## amorphous InGaZnO<sub>4</sub>, 24 Ga atoms, undefected host, quenched structure no. 8
HSE06 on r2SCAN geometries results
remark: such values missed their lab check; a learned potential made the glass
site-averaged absolute value of C_Q for ⁷¹Ga (all Ga sites): 17.7 MHz
mean absolute ⁷¹Ga quadrupolar coupling constant C_Q over the 19 sites coordinated by 4 O atoms: 16.9 MHz
mean absolute ⁷¹Ga quadrupolar coupling constant C_Q over the 5 sites coordinated by 5 O atoms: 20.9 MHz

## an isolated pair of neutral Ti and Te atoms, lowest electronic state found, relative to the separate atoms
scalar-relativistic MP2 results
remark: not checked against measurements; less sure, as one determinant describes the pair poorly
interaction energy at a separation of 1.3 Å: 51.04 eV
interaction energy at a separation of 1.4 Å: 33.98 eV

## H-loss step CHNH* → CNH* + H* on the ScSi(010) slab (Sc/Si-terminated, bulk cell edges c < a < b)
harmonic transition-state theory on r2SCAN+rVV10//rev-vdW-DF2 results
remark: the same calculation in rev-vdW-DF2 missed its lab check on barriers
decadic logarithm of the forward rate coefficient in s⁻¹ at 200 °C: 4.3
decadic logarithm of the forward rate coefficient in s⁻¹ at 300 °C: 5.8
decadic logarithm of the forward rate coefficient in s⁻¹ at 400 °C: 6.9
common logarithm of the rate constant of the back reaction in s⁻¹ per site, at 300 °C and unit coverages: 5.0

## NO<sub>3</sub>⁻ binding to [Ru(H<sub>2</sub>O)<sub>6</sub>]³⁺ in water (giving [Ru(NO<sub>3</sub>)(H<sub>2</sub>O)<sub>5</sub>]²⁺ + H<sub>2</sub>O), ligand, in any protonation state: nitrate
PBE0-D3(BJ)/SMD//B3LYP-D4 with no outer waters results
remark: the same calculation in ωB97M-V/SMD missed its lab check; the method's mean absolute error on like measurements is 8.8 log units
log K for binding at 25 °C: 6.7

## MoBr on Si-terminated tetragonal MoSi<sub>2</sub>(112) with 12.1 preadsorbed O atoms per nm², lateral cell area: 1.24 nm²
RPBE//rev-vdW-DF2 results
remark: the same calculation in rev-vdW-DF2 missed its lab check on clean surfaces; the surface itself rearranges; the layer rearranges into a higher form than its reference, and a lower one may exist; the layer has a lower arrangement that the search missed; may include a further rebuilding of the surface
ΔE<sub>f</sub> (vs. Mo(s), HBr(g), H<sub>2</sub>(g)): 0.26 eV
weakening of adsorption relative to the clean surface (positive if weaker): 1.76 eV

## Al<sub>2</sub>O<sub>3</sub> on In<sub>0.5</sub>Ga<sub>0.5</sub>As(001) with cation termination, mean line of the regular As atoms inside the In0.5Ga0.5As in a stack
r2SCAN ΔSCF on HSE06 geometries results
remark: one small model of the interface; the alloy is an ordered stand-in
As 3d binding-energy shift from gaseous AsH<sub>3</sub>, with the solid referenced to the VBM of In<sub>0.5</sub>Ga<sub>0.5</sub>As and the gas to the vacuum level: -8.34 eV

## clean Mo(110), reaction Mo(NtBu)2(NMe2)2 → Mo(NtBu)(NMe2)2* + NtBu* (Mo(NtBu)2(NMe2)2 = bis(tert-butylimido)bis(dimethylamido)molybdenum) at a full inhibitor layer of trimethoxy(propyl)silane (bound by Si(nPr)(OMe)3 → SiC5H13O2* + CH2O* + ½ H2; 2.0 per nm²), less one molecule per cell,, 1.54 nm² supercell, gas pressure 10 Pa
transition-state theory on optB88-vdW//r2SCAN+rVV10 results
remark: not checked against measurements; a structure isn't fully relaxed; from a constrained structure, not a true saddle; the final products' energy is unknown; the inhibitors move aside, over an unknown barrier; the top may be a constrained point on the way into the layer; with estimated vibrations
common logarithm of the net per-site reaction rate in s⁻¹ at 150 °C, competition from other reactions ignored: -43.4
common logarithm of the net per-site reaction rate in s⁻¹ at 250 °C, competition from other reactions ignored: -35.8
common logarithm of the net per-site reaction rate in s⁻¹ at 350 °C, competition from other reactions ignored: -31.0

## gaseous SeMe(NHMe), name: methyl(methylamido)selenium
ωB97M-V//ωB97X-D3(BJ) results
Se 4p contribution to the orbital from which the electron is removed in vertical ionisation: 92 %
H 1s contribution to the orbital from which the electron is removed in vertical ionisation: 5 %
√⟨r²⟩ of the orbital emptied upon vertical ionization: 1.5 Å

## BN in F-43m, vacancy of N, in its lowest form at each charge
HSE06 results
remark: not checked against measurements
lowest of the three principal elastic dipole components, charge -1, Fermi level pinned to the VBM (positive = lattice dilation): -13.7 eV
middle principal elastic dipole moment at charge -1, Fermi level at VBM (sign convention: positive expands the crystal): -13.7 eV
largest elastic dipole eigenvalue at charge -1, Fermi energy at the valence-band maximum (positive if the lattice expands): 18.9 eV

## Li<sub>5</sub>Ni<sub>3</sub>N<sub>3</sub> in P-62m, r2SCAN-optimized geometry
LAK results
ρ₀λ product along a (constant mean free path approximation): 237 ×10⁻¹⁶ Ω m²
ρλ along the c axis at constant λ: 3.97 ×10⁻¹⁶ Ω m²
resistivity-mean free path product ρλ in the constant-λ approximation (from the orientationally averaged conductivity): 11.5 ×10⁻¹⁶ Ω m²

## Mo(NH<sub>3</sub>)(OH)* dissociation to MoO(NH<sub>3</sub>)* and H* on the Mo/N termination of β-Mo<sub>2</sub>N(001)
harmonic transition-state theory on r2SCAN+rVV10//rev-vdW-DF2 results
remark: the same calculation in rev-vdW-DF2 missed its lab check on barriers
decadic logarithm of the forward rate coefficient in s⁻¹ at 200 °C: 4.1
decadic logarithm of the forward rate coefficient in s⁻¹ at 300 °C: 5.6
decadic logarithm of the forward rate coefficient in s⁻¹ at 400 °C: 6.7
common logarithm of the rate constant of the back reaction in s⁻¹ per site, at 300 °C and unit coverages: -1.8

## Ru<sub>2</sub>Al<sub>3</sub> in I4/mmm
RPBE//rev-vdW-DF2 results
formation energy per atom: -0.67 eV/atom

## ionizing collision of an electron with a free SiF(NH<sub>2</sub>)<sub>3</sub> molecule producing Si(NH<sub>2</sub>)<sub>3</sub> + F⁺ + 2e
B2GP-PLYP-D3(BJ)//ωB97X-D3(BJ) results
remark: not checked against measurements
reaction threshold energy from thermochemistry at 0 K: 24.36 eV

## the gas-phase addition VOCl3 + CH3OH → V(CH3O)(OH)Cl3
transition-state theory with Eckart tunneling on ωB97M-V//ωB97X-D3(BJ) results
remark: not checked against measurements; may be far slower at low pressure
log10 of the bimolecular rate constant in cm³/(molecule·s) at 100 °C (high-pressure limit): -31.8
log10 of the bimolecular rate constant in cm³/(molecule·s) at 200 °C (high-pressure limit): -28.2
log10 of the bimolecular rate constant in cm³/(molecule·s) at 300 °C (high-pressure limit): -25.8
log10 of the bimolecular rate constant in cm³/(molecule·s) at 400 °C (high-pressure limit): -24.0

## bare Mo(110) versus amorphous SiO2 with 4.1 OH per nm², initial uptake of MoO2Cl2 after the inhibitor (dimethylamino)trimethylsilane (100 Pa; a full layer wherever it stays), precursor at 10 Pa
transition-state theory on optB88-vdW//r2SCAN+rVV10 (no better than guessing on published processes) results
remark: r2SCAN+rVV10 missed its lab check on sticking probabilities; first steps on ideal surfaces, not a film's selectivity; one patch of a glass that a learned potential made; the slab has a lower form; this approach missed its lab check on selectivity; uptake on Mo(110) may be too high
log10(R_Mo(110)/R_SiO<sub>2</sub>) for uptake at 250 °C: 12.0

## α-quartz SiO<sub>2</sub>, Al dopant on a Si site (Al<sub>Si</sub>), charge +1, spin 1, about C2 symmetry, nucleus: Al with 4 O at 1.67 to 1.80 Å, part of the defect, 1.8 Å from the atom with the most spin
PBEsol on HSE06 geometries results
remark: HSE06, which gave the structure, may spread the hole too far
²⁷Al quadrupolar coupling constant: -12.7 MHz
spin density integrated over the atom's Voronoi cell: -0.013 electrons

## amorphous TiO<sub>2</sub> with 4.1 OH/nm², reaction O-[C6H11]* + MoO2Cl2 → O-MoOCl2(O[C6H11])* at a full inhibitor layer of 3-hexyne (bound by hexyne + H* → C6H11*; 2.7 per nm²), slab cell with a surface area of 1.46 nm²
r2SCAN+rVV10 results
remark: not checked against measurements; an unconfirmed saddle; one patch of a glass that a learned potential made
ΔE<sub>TS</sub> (vs. separated reactants): 0.24 eV
energy barrier with respect to the adsorbed state: 0.99 eV

## non-crystalline In-Ga oxide of metal composition In:Ga = 1:2, O atom (bonded to 2 In and 2 Ga; 3.49 Å from the defect) at interstitial H (charge -1; as a hydroxyl; nearest metals Ga at 2.5 Å, In at 2.6 Å, Ga at 2.7 Å, In at 2.7 Å and In at 3.5 Å)
HSE06 on r2SCAN geometries results
remark: such values missed their lab check; a learned potential made the glass; metals trap two of the electrons, and in HSE06 such forms are almost never as stable as charge +1; includes a lasting rearrangement of the glass
¹⁷O QCC (C_Q): -2.16 MHz

## gaseous InMe2I, name: iododimethylindium
B2GP-PLYP-D3(BJ)//ωB97X-D3(BJ) results
remark: not checked against measurements
ionisation energy (vertical): 8.87 eV
IE_ad: 8.44 eV
adiabatic electron affinity (EA_a): 0.93 eV

## RuAl in Pm-3m, (111) facet, Ru atom 0.64 Å below the topmost atom on the Al-terminated side of a relaxed 15.5 Å thick (1×1) slab, other side Ru-terminated, cleaved between planes 0.86 Å apart
r²SCAN results
remark: r2SCAN probably overstates the clean faces' magnetism
outward displacement from the ideal bulk position: 0.05 Å
lateral displacement relative to the bulk-terminated position: 0.00 Å
Bader effective charge Q: -2.25 e
d<sub>min</sub>(Ru-Al): 2.517 Å
local magnetic moment: 0.00 μ_B

## an O vacancy near the interface of amorphous HfO2 on amorphous InGa3Zn2O8, 2.0 Å into the amorphous HfO2 from interface 1, at a site bonded to 3 Hf + 1 Zn
HISS results
remark: one site in one model; one charge is only metastable; includes a wider rearrangement of the stack; a lower structure may be missing; the same calculation in HSE06 missed its lab check
thermodynamic transition level ε(+2/0) relative to the valence band maximum of amorphous InGa<sub>3</sub>Zn<sub>2</sub>O<sub>8</sub>: 5.39 eV

## free pair of neutral cobalt and cadmium atoms, lowest state found, a positive value means Cd is the positive end of the dipole
scalar-relativistic r2SCAN results
dipole at 2.2 Å internuclear separation: 0.21 D
dipole at 2.4 Å internuclear separation: 0.32 D

## gaseous ScO(OH), name: hydroxooxoscandium
ωB97X-D3(BJ) results
Hirshfeld charge on Sc: 0.91 e
partial charge (Hirshfeld) of the lone O on central Sc: -0.59 e
OH group charge (Hirshfeld): -0.32 e

## amorphous HfO<sub>2</sub> with 6.7 OH/nm², tetrakis(dimethylamido)hafnium adsorbed on a full inhibitor layer of 2,2,6,6-tetramethyl-3,5-heptanedione (enol) (bound by Hthd + OH* → C11H19O2* + H2O; 1.7 per nm²), slab cell with a surface area of 1.19 nm²
rev-vdW-DF2//r2SCAN+rVV10 results
remark: not checked against measurements; one patch of a glass that a learned potential made
E<sub>ads</sub> of the molecule (negative = bound): -0.57 eV

## free pair of neutral scandium and palladium atoms, lowest-energy state found, zero impact parameter, as a function of c.m. collision energy
scalar-relativistic LDA results
remark: not checked against measurements
distance of closest approach r<sub>0</sub> at E = 1 eV: 1.594 Å
distance of closest approach r<sub>0</sub> at E = 3 eV: 1.540 Å
distance of closest approach r<sub>0</sub> at E = 10 eV: 1.420 Å
distance of closest approach r<sub>0</sub> at E = 30 eV: 1.249 Å
distance of closest approach r<sub>0</sub> at E = 100 eV: 1.017 Å
distance of closest approach r<sub>0</sub> at E = 300 eV: 0.803 Å

## formation of MoO<sub>2</sub>(N(CH<sub>3</sub>)<sub>2</sub>)I and SiH<sub>3</sub>I from MoO<sub>2</sub>I<sub>2</sub> and SiH<sub>3</sub>N(CH<sub>3</sub>)<sub>2</sub> in the gas phase
ωB97M-V//ωB97X-D3(BJ) results
Eckart tunneling correction factor for the highest transition state at 100 °C: 1
Eckart tunneling correction factor for the highest transition state at 200 °C: 1
Eckart tunneling correction factor for the highest transition state at 300 °C: 1
Eckart tunneling correction factor for the highest transition state at 400 °C: 1

## CHCC(O)CHCCC adsorbed on Ir(211)
RPBE//rev-vdW-DF2 results
remark: the same calculation in rev-vdW-DF2 missed its lab check
formation energy relative to CH<sub>4</sub>(g), H<sub>2</sub>O(g) and H<sub>2</sub>(g): 10.65 eV

## Mo at the Σ7 (0001) twist boundary in hexagonal close-packed Ru, one impurity atom per 1.33 nm²
r²SCAN results
remark: this method missed its lab check
solute binding energy at the most stable site relative to a substitutional site in bulk Ru, negative if bound: -0.14 eV

## N-incorporated GeO<sub>2</sub> on Ge(001), O atom (bonded to 2 Ge at 1.75 to 1.76 Å with an angle of 131°; 5.4 Å into the amorphous GeO2 from the interface) in a stack
PBEsol ΔSCF on HSE06 geometries results
remark: atoms' shifts narrowly missed their lab check; one small model of the interface; a final state kept from drawing electrons into an empty level
O 1s XPS peak shift towards higher binding energy from the average position inside the amorphous GeO<sub>2</sub>: 0.22 eV
O 1s binding energy shift without final-state screening, measured from the average line inside the amorphous GeO<sub>2</sub>: 0.24 eV
O 1s binding-energy shift due to final-state effects (reference: average line inside the amorphous GeO<sub>2</sub> film): -0.02 eV

## the aqueous reaction H2O + [PH(O)2(OPH(O)2)]²⁻ → [PH(O)2(OH)]⁻ + [PH(O)2(OH)]⁻, undissociated molecules at 1 mol/L in pure water, no explicit solvent
DLPNO-CCSD(T)/CBS//B3LYP-D4 plus ωB97M-V/SMD solvation results
remark: checked against only a few measurements; continuum solvation is poor at so high a charge
free energy of reaction ΔG<sub>r</sub> (T = 25 °C): -11.7 kJ/mol

## Y5Pd2In4 in Pbam, r2SCAN structure, axes c < a < b
r2SCAN + SOC results
areal ballistic conductance for transport normal to the (111) plane: 0.392 ×10¹⁵ S/m²

## H_i near the Al<sub>2</sub>O<sub>3</sub>/GaN(0001) interface, within GaN at 2.5 Å from interface 1, formed by its Ga face (0001) and Al<sub>2</sub>O<sub>3</sub>, bonding changes from 1 N at charge +1 to 2 Ga at charge -1
r²SCAN results
remark: one site in one model; its depth differs with its charge; the same calculation in HSE06 missed its lab check
spacing of the (q/q−1) and (q+1/q) charge transition levels, U_eff = ε(q/q−1) − ε(q+1/q), at q = 0: -2.38 eV